DFT results

C₄H₉NO₄Se (No. 7) | rVV10 | direction-averaged hole mass m_h (harmonic mean) 2.251 m_0